Computed values

HfNbAlC (P-3m1), N substituting for C (next to 6 Hf), 1 in 8 by r²SCAN -> lattice parameter along the a axis 3.175 Å, cell length c 14.11 Å, mean dopant–neighbour distance over the 6 closest atoms 2.230 Å, relative change in mean atomic volume -0.808 %
ZnHgCdS₃ (No. 156), Ag_Cd (site 2 of 2), 25% Ag-doped by r²SCAN -> lattice parameter along the a axis 4.030 Å, cell length c 19.95 Å, mean dopant–neighbour distance over the 4 closest atoms 2.460 Å, relative change in mean atomic volume -1.050 %
Zn₅MgS₃Te₃ (No. 6) by r²SCAN -> lattice parameter along the a axis 7.127 Å, b-axis length 4.114 Å, cell length c 9.993 Å
PdSeS (No. 29) by GGA-PBEsol -> lattice parameter along the a axis 7.434 Å, b-axis length 5.715 Å, cell length c 5.621 Å, density 6.048 g/cm^3, average nearest-neighbour interatomic distance 2.276 Å, shortest interatomic distance d_min 2.253 Å
HfZrS2Se2 (Pm), Br substituting for Se (next to 2 Hf and 1 Zr), 1 in 8 by PBE+D3(BJ) -> lattice parameter along the a axis 5.947 Å, b-axis length 3.660 Å, cell length c 6.336 Å, mean dopant–neighbour distance over the 3 closest atoms 2.805 Å, relative change in mean atomic volume 0.142 %
Lu4P2S3 (P-6m2), Ge substituting for P (site 2 of 2), 1 in 6 by GGA-PBE -> lattice parameter along the a axis 8.151 Å, cell length c 3.700 Å, mean dopant–neighbour distance over the 6 closest atoms 3.120 Å, relative change in mean atomic volume 1.299 %
Al₂GaN₃ (No. 8) by GGA-PBEsol -> lattice parameter along the a axis 11.48 Å, b-axis length 3.136 Å, cell length c 7.419 Å, density 4.261 g/cm^3, average nearest-neighbour interatomic distance 1.899 Å, interaxial angle β in the conventional cell 104.8 degrees
Bi3SbSe3Te3 (P1), Sn substituting for Bi (site 1 of 3), 1 in 9 by r²SCAN+D3(BJ) -> lattice parameter along the a axis 4.226 Å, b-axis length 7.339 Å, cell length c 10.37 Å, mean dopant–neighbour distance over the 6 closest atoms 3.015 Å, relative change in mean atomic volume -1.075 %
Al₄TaTi (No. 38), Ga_Al (site 2 of 4), site fraction 1/24 by GGA-PBEsol -> lattice parameter along the a axis 3.969 Å, b-axis length 3.895 Å, cell length c 12.15 Å, mean dopant–neighbour distance over the 12 closest atoms 2.797 Å, relative change in mean atomic volume -0.111 %
rock-salt lead monoselenide by GGA-PBEsol -> lattice parameter along the a axis 6.094 Å; vs expt.: a = 6.117 Å (NaCl type, 300 K)
TiVO3 (R3c), Sn substituting for Ti, 1 in 8 by GGA-PBE -> lattice parameter along the a axis 5.061 Å, cell length c 14.22 Å, mean dopant–neighbour distance over the 6 closest atoms 2.100 Å, relative change in mean atomic volume 1.878 %
W₂Zr₂C₃ (No. 160), Fe_W (site 1 of 2), site fraction 1/8 by GGA-PBEsol -> lattice parameter along the a axis 3.146 Å, cell length c 30.26 Å, mean dopant–neighbour distance over the 3 closest atoms 2.018 Å, relative change in mean atomic volume -0.683 %
Ge₂SiN₄ (No. 11), O_N (site 2 of 4), 6.25% O-doped by r²SCAN -> lattice parameter along the a axis 7.908 Å, b-axis length 3.030 Å, cell length c 7.948 Å, mean dopant–neighbour distance over the 3 closest atoms 1.903 Å, relative change in mean atomic volume 1.538 %
Co₇Hf₄Ge₆ (No. 229) by GGA-PBEsol -> lattice parameter along the a axis 7.738 Å
ordered In₀.₂Ga₀.₈P (No. 8) by GGA-PBEsol -> lattice parameter along the a axis 6.761 Å, b-axis length 3.903 Å, cell length c 16.15 Å
ordered Zr₀.₂₅Hf₀.₇₅O₂ (No. 115), vanadium-on-Hf substitution (site 1 of 2), site fraction 1/6 by GGA-PBE -> lattice parameter along the a axis 3.979 Å, cell length c 10.52 Å, mean dopant–neighbour distance over the 6 closest atoms 1.982 Å, relative change in mean atomic volume -2.611 %